Computed values

glassy InGaZnO$_{4}$, In atom (neighbours O at 2.06, 2.08, 2.15 and 2.27 Å; nearest metal Ga at 3.08 Å; 1.99 Å from the defect) with the most spin in its sphere at an O vacancy (charge +1; the missing O was bonded to 2 In, 1 Ga and 1 Zn; nearest metals In at 2.0 Å, Zn at 2.2 Å, Ga at 2.3 Å, In at 2.8 Å and Zn at 3.2 Å) | LAK on r²SCAN geometries (remark: not checked against measurements; a learned potential made the glass; it may ionize in a larger cell; the isotropic part lacks core polarization; this form is never the stable one in HSE06) | isotropic ¹¹⁵In hyperfine coupling: 3021 MHz | principal ¹¹⁵In hyperfine value (smallest in size): 2944 MHz | principal ¹¹⁵In hyperfine value (middle in size): 2950 MHz | principal ¹¹⁵In hyperfine value (largest in size): 3168 MHz
amorphous ternary oxide containing indium and zinc in a mole ratio of 2 to 1, In atom (neighbours O at 2.03, 2.05, 2.09, 2.18 and 2.30 Å; nearest metal In at 3.13 Å; 3.71 Å from the defect) at an O vacancy (charge +1; the missing O was bonded to 1 In and 2 Zn; nearest metals Zn at 1.8 Å, In at 2.1 Å, Zn at 2.5 Å, In at 3.5 Å and In at 3.5 Å) | r2SCAN (remark: not checked against measurements; a learned potential made the glass; this method's Ga and In couplings were 30 to 70% too small in two measured radicals; the isotropic part lacks core polarization; this form is never the stable one in HSE06) | isotropic ¹¹⁵In hyperfine coupling: -29.6 MHz | principal ¹¹⁵In hyperfine value (smallest in size): -28.8 MHz | principal ¹¹⁵In hyperfine value (middle in size): -29.0 MHz | principal ¹¹⁵In hyperfine value (largest in size): -30.9 MHz
amorphous In-Ga-Zn oxide (In:Ga:Zn = 1:3:2), In atom (neighbours O at 2.08, 2.11, 2.11, 2.14, 2.26 and 2.27 Å; nearest metal Ga at 3.08 Å; 5.13 Å from the defect) at an O vacancy holding one H (charge 0; as H on metal; the missing O was bonded to 1 In, 1 Ga and 1 Zn; nearest metals Zn at 1.8 Å, Ga at 1.8 Å, In at 2.5 Å, Ga at 3.1 Å and Zn at 3.2 Å) | HSE06 on r²SCAN geometries (remark: not checked against measurements; a learned potential made the glass; this method's Ga and In couplings were 30 to 70% too small in two measured radicals; the isotropic part lacks core polarization; this form is never the stable one in HSE06) | isotropic ¹¹⁵In hyperfine coupling: 69.5 MHz | principal ¹¹⁵In hyperfine value (smallest in size): 66.4 MHz | principal ¹¹⁵In hyperfine value (middle in size): 66.7 MHz | principal ¹¹⁵In hyperfine value (largest in size): 75.5 MHz
amorphous ternary oxide containing indium and zinc in a mole ratio of 1 to 5, In atom (neighbours O at 2.09, 2.10, 2.11, 2.17 and 2.21 Å; nearest metal Zn at 2.93 Å; 4.61 Å from the defect) at interstitial H (charge 0; as H on metal; nearest metals Zn at 1.7 Å, Zn at 1.8 Å, Zn at 2.9 Å, Zn at 3.2 Å and Zn at 3.2 Å) | r2SCAN (remark: a learned potential made the glass; this method's Ga and In couplings were 30 to 70% too small in two measured radicals; the isotropic part lacks core polarization; this form is never the stable one in HSE06) | isotropic ¹¹⁵In hyperfine coupling: -47.2 MHz | principal ¹¹⁵In hyperfine value (smallest in size): -43.7 MHz | principal ¹¹⁵In hyperfine value (middle in size): -48.4 MHz | principal ¹¹⁵In hyperfine value (largest in size): -49.6 MHz